Computed values

Within r²SCAN+rVV10, the (001) surface of Cu2BeSnS4 [I-42m] (remark: may be polar) is found to have a surface formation energy of 1.5 J m-2.

Within r²SCAN+rVV10, the (11-20) In$_{2}$S$_{6}$Zn$_{3}$ surface [R3, no. 146] is found to have a surface formation energy of 0.7 J m-2.

Within r2SCAN, the (203) SSbSm surface [P4/nmm, no. 129] is found to have a surface formation energy of 0.6 J m-2.

the (111) FeGa$_{2}$Mn surface [I4/mmm, no. 139] was studied in r2SCAN, where its surface formation energy equals 1.5 J m-2.

The (011) surface of LiLaNdSbO6 [P-1] was studied in r2SCAN (remark: perhaps lowered by a distortion), where its surface formation energy equals 1.2 J m-2.

the (001) MgPd$_{2}$Pt$_{5}$ surface [I4/mmm, no. 139] was studied in r²SCAN+rVV10, where its surface formation energy equals 2.2 J m-2.

The (11-23) surface of InTiN2 [R-3m] was studied in PBEsol, where its surface formation energy equals 0.3 J m-2.

the (011) BCsLi$_{2}$S$_{3}$ surface [Pnma, no. 62] was studied in r²SCAN+rVV10, where its surface formation energy equals 0.3 J m-2.

the (0001) N$_{2}$PbSc$_{3}$ surface [P6$_{3}$/mmc, no. 194] was studied in r2SCAN, where its surface formation energy equals 1.7 J m-2.

Within r²SCAN+rVV10, the (310) Bi$_{2}$GeO$_{5}$ surface [Cmc2$_{1}$, no. 36] is found to have a surface formation energy of 0.9 J m-2.

the (102) AlIn$_{3}$P$_{4}$ surface [I-42m, no. 121] was studied in r2SCAN, where its surface formation energy equals 0.8 J m-2.

The (01-11) surface of LiZnInF6 [P321] was studied in r2SCAN, where its surface formation energy equals 0.6 J m-2.